As-site O in cubic AlAs (off-centre O configuration, q = +1, n_def = 1 × 10^20 cm^-3, phonon–electron scattering omitted) was studied in r²SCAN + T-matrix and Boltzmann transport (remark: this method missed its lab check on dopants that give free carriers), where its lattice thermal conductivity at 300 K with defect scattering from the mass difference only equals 59.8 W/(m·K).
Within GGA-PBEsol, the band of the Si-N stretch of NH2 bonded to Si (mixed with the motion of the slab's own bonds; 7 modes per cell) on NH₂-terminated α-cristobalite SiO₂(101) (4.9 NH₂/nm²) (in-plane cell area of 1.6 nm²) (remark: not checked against measurements; one of several forms of this termination) is found to have an out-of-plane IR intensity per cell of 0.1 km/mol.